With HSE06, we obtain for B_i in zinc blende GeSi (an ordered alloy, charge 0, spin 1/2, about Cs symmetry, nucleus: Si with 1 B at 1.96 Å and 3 Ge at 2.38 to 2.47 Å, 2.92 Å from the atom with the most spin) (remark: this charge is never the stable one; the isotropic part lacks core polarization) an isotropic ²⁹Si hyperfine coupling a of -60.2 MHz and an axial ²⁹Si hyperfine coupling b (A∥ = a + 2b) of -0.59 MHz. With DD-PBE0 on HSE06 geometries, we obtain for Y_i in Si (charge +1, spin 1, about C3v symmetry, nucleus: Si with 4 Si at 2.34 to 2.54 Å and 1 Y at 2.82 Å, 2.82 Å from the atom with the most spin, mean of 3 alike) (remark: the ground state is unsure; the isotropic part lacks core polarization) an isotropic ²⁹Si hyperfine coupling a of 2.11 MHz and an axial ²⁹Si hyperfine coupling b (A∥ = a + 2b) of -1.82 MHz. With HSE06, we obtain for C_Si in beta-N4Si3 in P63/m (charge +1, spin 1/2, about Cs symmetry, nucleus: Si with 4 N at 1.73 to 1.75 Å, 3.35 Å from the atom with the most spin, mean of 2 alike) (remark: the isotropic part lacks core polarization) an isotropic ²⁹Si hyperfine coupling a of 2.71 MHz and an axial ²⁹Si hyperfine coupling b (A∥ = a + 2b) of -0.60 MHz. Calculations on the As_Si-O_C associate in 4H-CSi (4H polytype, charge +2, spin 1/2, on the hexagonal site of C and the quasi-cubic site of Si, about Cs symmetry, nucleus: Si with 4 C at 1.87 to 1.89 Å, 2.98 Å from the atom with the most spin) with r2SCAN on HSE06 geometries (remark: the isotropic part lacks core polarization) yield an isotropic ²⁹Si hyperfine coupling a of -22.2 MHz and an axial ²⁹Si hyperfine coupling b (A∥ = a + 2b) of -3.27 MHz. With r2SCAN on HSE06 geometries, we obtain for the As_Si-C_O associate in alpha-quartz O2Si in P3221 (charge 0, spin 1/2, about C1 symmetry, nucleus: Si with 4 O at 1.60 to 1.64 Å, 2.81 Å from the atom with the most spin) (remark: the isotropic part lacks core polarization) an isotropic ²⁹Si hyperfine coupling a of -48.4 MHz and an axial ²⁹Si hyperfine coupling b (A∥ = a + 2b) of -3.55 MHz.